Within rev-vdW-DF2//r²SCAN+rVV10, bis(ethylcyclopentadienyl)ruthenium adsorbed on a full inhibitor layer of butylphosphonic acid (bound by BuPO3H2 → PC4H10O3* + ½ H2; 5.4 per nm²) on W(110) (clean surface) (1.48 nm² cell) (remark: not checked against measurements) is found to have an E_ads of the molecule (negative = bound) of -0.49 eV.

Diethyl disulfide adsorbed on methylated amorphous SiO2 with 2.8 Si-CH3/nm² and 1.4 OH/nm² (model of SiOCH) (1.45 nm² cell) was studied in rev-vdW-DF2//r²SCAN+rVV10 (remark: not checked against measurements; one patch of a glass that a learned potential made; the slab may have a lower form), where its E_ads of the molecule (negative = bound) equals -0.71 eV.

Within HSE06-D3(BJ)//r²SCAN+rVV10, tetrakis(dimethylamido)hafnium adsorbed on a full inhibitor layer of acetic acid (bound by AcOH + OH* → C2H3O2* + H2O; 5.4 per nm²) on amorphous Al2O3 with 7.2 OH per nm² (1.11 nm² cell) (remark: not checked against measurements; one patch of a glass that a learned potential made; the reference layer relaxed to a lower form; the slab has a lower form) is found to have an E_ads of the molecule (negative = bound) of -0.92 eV.

Within RPBE//r²SCAN+rVV10, tricarbonyl(cycloheptatriene)molybdenum adsorbed on bare TiN(100) (1.16 nm² cell) (remark: not checked against measurements; the adsorbed molecule has a nearly broken bond) is found to have an E_ads of the molecule (negative = bound) of 0.48 eV.

Within ωB97M-V//r²SCAN+rVV10, (dimethylamino)trimethylsilane adsorbed on a-Si3N4 with 4.3 NH2/nm² and 4.3 NH/nm² (1.16 nm² cell) (remark: not checked against measurements; one patch of a glass that a learned potential made; the slab has a lower form) is found to have an E_ads of the molecule (negative = bound) of -0.79 eV.

Within HSE06-D3(BJ)//r²SCAN+rVV10, trichloro(cyclopentadienyl)hafnium adsorbed on a full inhibitor layer of (dimethylamino)trimethylsilane (bound by SiMe3(NMe2) + H* → SiC3H9* + C2H7N; 2.5 per nm²) on amorphous HfO2 with 6.7 OH per nm² (1.19 nm² cell) (remark: not checked against measurements; one patch of a glass that a learned potential made) is found to have an E_ads of the molecule (negative = bound) of -0.94 eV.

Within r²SCAN+rVV10, AlCl3 adsorbed on a full inhibitor layer of butanethiol (bound by BuSH → C4H9S* + ½ H2; 5.7 per nm²), less one molecule per cell, on bare Ru(0001) (1.57 nm² cell) (remark: not checked against measurements) is found to have an E_ads of the molecule (negative = bound) of -2.21 eV.

Within optB88-vdW//r²SCAN+rVV10, bis(cyclopentadienyl)dihydridomolybdenum adsorbed on a full inhibitor layer of acetylacetone (enol) (bound by Hacac → C5H7O2* + ½ H2; 3.3 per nm²) on bare Mo(110) (1.54 nm² cell) (remark: not checked against measurements) is found to have an E_ads of the molecule (negative = bound) of -0.73 eV.

Within rev-vdW-DF2//r²SCAN+rVV10, bis(ethylcyclopentadienyl)ruthenium adsorbed on a full inhibitor layer of butylamine (bound by BuNH2 → C4H10N* + ½ H2; 6.1 per nm²) on bare Cu(111) (1.48 nm² cell) (remark: not checked against measurements) is found to have an E_ads of the molecule (negative = bound) of -0.36 eV.